DFT results

Calculations on one F atom replacing one O atom in amorphous In-Ga-Zn oxide (In:Ga:Zn atomic ratio 4:2:3) (O site originally coordinated by Ga (1.80 Å), Zn (1.89 Å) and In (2.14 Å)) with DD-PBE0 (remark: a learned potential made the glass; not checked against measurements; one site in one model; the ion has left its site, so it's more like an interstitial near a neutral vacancy) yield a transition level below conduction band (+1/-1) of -0.31 eV.

Calculations on interstitial H in amorphous Ga-Zn-O with an Ga/Zn atomic ratio of 1/1 (162-atom cell, configuration 3, Fermi energy at the conduction band edge, ½H2 reference) with DFT-r2SCAN (remark: a learned potential made the glass; not checked against measurements) yield a formation energy at the most stable site (charge +1) of -0.75 eV and a formation energy at the most stable site (charge -1, counting only the hydride at -1) of -0.15 eV.

Calculations on gaseous ReO(NMe2) (name: (dimethylamido)oxorhenium) with B2GP-PLYP-D3(BJ)//ωB97X-D3(BJ) (remark: not checked against measurements; an electronic state is unsure) yield an anion vertical detachment energy of 1.56 eV.

Calculations on aniline adsorbed on α-cristobalite SiO2(101) with 4.9 OCH3 per nm² (1.63 nm² cell, gas at 10 Pa) with transition-state theory on HSE06-D3(BJ)//r2SCAN+rVV10 (remark: not checked against measurements) yield a log10 of the equilibrium fractional coverage by the intact molecule, ignoring reactions (250 °C) of -7.3.

Calculations on interstitial O in amorphous In-Ga-Zn oxide (In:Ga:Zn = 2:1:1) (at a site where it rests at charge 0 as a peroxide ion, with O bonded to In at 2.25 Å, In at 2.34 Å, and O bonded to In at 2.23 Å, In at 2.29 Å, In at 2.30 Å) with DFT-HSE06 (remark: a learned potential made the glass; not checked against measurements, and a related check on crystals missed; the RPA puts such levels lower in energy; one site in one model) yield a transition level below conduction band (0/-2) of 0.70 eV.

Calculations on the etch step (*N)2(*NH)Si(NH2) + COF2(g) → (*N)2(*NH)SiF + NH2(COF)(g) (COF2 replacing NH2) on β-Si3N4(0001) surface with 6.0 NH2 and 6.0 NH groups per nm² (1.50 nm² surface cell) with ωB97M-V//r2SCAN+rVV10 (remark: r2SCAN+rVV10 missed its lab check on barriers; a barrierless path may exist) yield an activation barrier (from the adsorbed state) of 0.71 eV, a transition-state energy (relative to the separated reactants) of 0.18 eV, a reverse barrier (from the adsorbed products) of 2.48 eV and an overall barrier (largest rise from any state to a later one, desorption included) of 0.71 eV.

With LAK + Boltzmann transport with a constant mean free path, we obtain for NbRu (P4/mmm) (r2SCAN structure) (remark: not checked against measurements; the lattice has imaginary phonons at 295 K in one or more functionals) a transverse orbital magnetoresistance Δρ/ρ (averaged over three axes, with field times mean free path at 100 T nm) of 0.39 %, a transverse orbital magnetoresistance Δρ/ρ (averaged over three axes, with field times mean free path at 1000 T nm) of 18 %, a longitudinal orbital magnetoresistance Δρ/ρ (averaged over three axes, with field times mean free path at 100 T nm) of 0.20 % and a longitudinal orbital magnetoresistance Δρ/ρ (averaged over three axes, with field times mean free path at 1000 T nm) of 7.2 %.

With transition-state theory on optB88-vdW//r2SCAN+rVV10, we obtain for the reaction Hf(MeCp)2Me(OMe) → C14H19HfO* + H* (by C-H scission; Hf(MeCp)2Me(OMe) = methoxo(methyl)bis(methylcyclopentadienyl)hafnium) at a full inhibitor layer of trimethoxy(propyl)silane (bound by Si(nPr)(OMe)3 → SiC6H15O3* + ½ H2; 1.9 per nm²), less one molecule per cell, on bare Ru(0001) (1.57 nm² cell, gas at 10 Pa) (remark: not checked against measurements; an unconfirmed saddle; assumes that the H is carried off; other bonds change too; with estimated vibrations) a log10 of the net rate per site in s⁻¹, ignoring competing reactions (150 °C) of -0.2, a log10 of the net rate per site in s⁻¹, ignoring competing reactions (250 °C) of 1.6 and a log10 of the net rate per site in s⁻¹, ignoring competing reactions (350 °C) of 0.7.

Calculations on an unsupported 5-cation-layer ZrO2 (010) slab cleaved from the antipolar Pbca phase (orientation given in the axes of a 10.1 × 5.3 × 5.1 Å cell, both faces clean) with r2SCAN+rVV10 (remark: not checked against measurements) yield a mean bond length of O bound to 2 cations (at the surface) of 1.96 Å, a mean Bader charge of O bound to 2 cations (at the surface) of -1.21 e, a mean bond length of O bound to 3 cations (at the surface) of 2.10 Å, a mean Bader charge of O bound to 3 cations (at the surface) of -1.33 e, a mean bond length of O bound to 4 cations (at the surface) of 2.27 Å and a mean Bader charge of O bound to 4 cations (at the surface) of -1.38 e.

With HSE06+rVV10 on r2SCAN+rVV10 geometries, we obtain for Ir adatom on free-standing graphene with a hexavacancy (one six-membered ring missing) whose 6 rim atoms are replaced by O (remark: not checked against measurements; assumes that the spin changes freely) a barrier to pass through the sheet from where it lands of 1.93 eV.

Calculations on N on O's site in HfZrO4 (Pc) (polar orthorhombic phase, Hf and Zr in alternate (001) planes, charge +2, spin 1/2, on the O site with 2 Hf and 1 Zr at a mean 2.11 Å, about C1 symmetry, nucleus: N with 1 O at 1.38 Å, 1 Hf at 2.10 Å and 1 Zr at 2.22 Å, part of the defect and with the most spin) with DD-PBE0 on HSE06 geometries yield an isotropic ¹⁴N hyperfine coupling a of 26.9 MHz, an axial ¹⁴N hyperfine coupling b (A∥ = a + 2b) of 38.8 MHz, a quadrupole coupling eQVzz/h of ¹⁴N of -7.01 MHz and a net spin on the atom (in its Voronoi cell) of 0.750 electrons.

With RPBE on rescaled PBEsol geometries, we obtain for the ledge along [011] on the (100) surface terminated by the Al layer of intermetallic NiAl (Pm-3m) (unreconstructed, one layer high, from the vicinal (3 -1 1) surface with terraces 6.1 Å wide, third lowest-energy edge termination in PBEsol at midway chemical potentials, whose least coordinated atom is Al with 4 neighbours, with 1 more Al atom per period than the crystal and its terraces would have) (remark: such dipoles came out smaller than the few measured ones) a step dipole moment per period (positive if it lowers the work function) of -0.312 D.

Calculations on a substitutional Er dopant (Er_Si) in diamond cubic Si with DFT-HSE06 (remark: not converged with the cell's size; a charge may not be stable; not checked against measurements) yield an emission width at 300 K (electron capture at charge 0) of 0.28 eV.

With a collision-limit estimate on PBE0-D3(BJ), we obtain for the gas-phase reaction IrCl(cod) → IrCl + cod (cod: 1,5-cyclooctadiene) (remark: not checked against measurements; spin-orbit coupling is treated only roughly) a log10 of an upper bound on the high-pressure rate constant in s⁻¹ (200 °C) of -28.4, a log10 of an upper bound on the high-pressure rate constant in s⁻¹ (300 °C) of -20.0 and a log10 of an upper bound on the high-pressure rate constant in s⁻¹ (400 °C) of -14.2.

Calculations on a Cl atom (bonded to Ti, and to Mo of the surface) of intact adsorbed TiCl4 on Mo(110), with half a layer of O in threefold hollows (2×1) (coverage 0.89 per nm²) with RPBE ΔSCF on r2SCAN+rVV10 geometries (remark: its lab check passed, but had no case like this; partly dissociated, with a bond stretched by over 18%; at best metastable, as a reacted form is lower) yield a core-level Cl 2p3/2 binding energy (from the Fermi level, calibrated to one measured line) of 198.84 eV.

Calculations on a Ga atom (neighbours O at 1.84, 1.86, 2.01 and 2.13 Å; H at 1.65 Å; nearest metal Zn at 3.00 Å; 1.65 Å from the defect) at an O vacancy holding two H (charge +2; as one H on metal and a hydroxyl; the missing O was bonded to 2 In, 1 Ga and 1 Zn; nearest metals Ga at 1.7 Å, Zn at 2.2 Å, In at 2.3 Å, In at 2.3 Å and In at 3.7 Å) in melt-quenched amorphous InGaZnO4 (quench rate 270 K/ps) with DFT-r2SCAN (remark: such values missed their lab check; a learned potential made the glass) yield a quadrupole coupling C_Q of ⁷¹Ga of -19.6 MHz and a field-gradient asymmetry η of 0.59.